Calculated properties

| crystal | symmetry | case | functional | ΔEf [eV atom⁻¹] | experimental value |
|---|---|---|---|---|---|
| Ta5Se8 | #51 | - | r2SCAN+rVV10 | -0.91 | - |
| La5V2O12 | #5 | - | r2SCAN+U | -3.42 | - |
| NaGeN | #186 | - | r²SCAN | -0.18 | - |
| TlOs2O2Br4 | Cmmm | - | r2SCAN+rVV10 | -0.49 | - |
| Sr2LaO3 | #71 | - | r²SCAN | -2.94 | - |
| TiW2C3 | #166 | - | r²SCAN | -0.38 | - |
| ZnGa2GeN4 | #31 | - | r2SCAN+rVV10 | -0.56 | - |
| BaGaN | #129 | - | r²SCAN | -0.59 | - |
| RbNa2CoV2O8 | P-3m1 | - | r2SCAN+rVV10 | -2.26 | - |
| CsNi2P2 | #12 | - | r²SCAN | -0.61 | - |
| Mg3N2 | #60 | - | r²SCAN | -0.84 | Mg3N2 (cubic, Ia-3): formation enthalpy = -461 kJ/mol |
| Mg2ZnS3 | #9 | - | r²SCAN | -1.42 | - |
| LiMgAlO3 | #44 | - | r²SCAN | -2.92 | - |
| ThV(BO3)2 | #148 | - | r2SCAN+U | -3.04 | - |
| LuWB4 | #65 | - | HSE | -0.62 | - |
| BiSb | #51 | - | r2SCAN+rVV10 | 0.01 | - |
| La4Al2O9 | #14 | - | HSE | -3.48 | - |
| Be3Mo2N4 | P-6m2 | - | r²SCAN | -0.76 | - |
| ZnAlBiTe | #156 | - | r2SCAN+rVV10 | -0.23 | - |
| YThBi3Te | P4/nmm | no spin | r2SCAN+rVV10 | -0.94 | - |
| LiSr3CeMgCd4As7 | R3m | - | GGA-PBEsol | -0.78 | - |
| Sr7LaPt2 | #5 | - | r²SCAN | -0.47 | - |
| wurtzite ZnSe | - | - | HSE | -0.87 | ZnSe (F-43m): formation enthalpy = -159.1 kJ/mol (298 K) |
| MgZn2NF3 | #123 | - | r²SCAN | -2.07 | - |